First-principles data

compound & symmetry & case & theory & remark & heat of formation [eV per atom] & experimental value \\
\hline
cadmium oxide & I4/m & - & GGA-PBEsol & - & -0.9 & CdO (cubic, Fm-3m): formation enthalpy = -258.4 kJ/mol (298 K) \\
K$_2$SBr$_3$Cl$_3$ & Fmm2 & - & MS0 & - & -0.9 & - \\
beta1-potassium hexafluorouranate(IV) & - & - & HSE & doubtful: it includes the strain energy of another functional's geometry & -3.6 & - \\
BaMgZnGa$_2$ intermetallic & I$\bar{4}$m2 & - & r²SCAN & - & -0.4 & - \\
LaPtPdGa$_2$ intermetallic & P4/nmm & - & r²SCAN & - & -1.0 & - \\
yttrium tantalum nitride (YTaN$_2$) & Pnma & - & HSE & doubtful: it includes the strain energy of another functional's geometry & -1.5 & - \\
MgS$_2$C$_2$O$_6$F$_6$ & R$\bar{3}$ & two-dimensional structure, number of layers: 1 & LAK & doubtful: it includes the strain energy of another functional's geometry & -1.8 & - \\
CuAgHgSiS$_4$ & Pc & - & HSE & - & -0.5 & - \\
Cs2HgTe2 & Ibam & - & HSE & - & -0.9 & - \\
Ga$_2$BAs$_2$Sb & Imm2 & - & r²SCAN & - & -0.2 & - \\
titanium tin tantalum sulfide (TiSn$_2$TaS$_8$) & P2/m & - & rVV10 & - & -0.9 & - \\
silica & C2/m & - & MS2 & doubtful: it includes the strain energy of another functional's geometry & -2.6 & SiO2 (phase not stated): formation enthalpy = -911 kJ/mol (298 K, crystalline) \\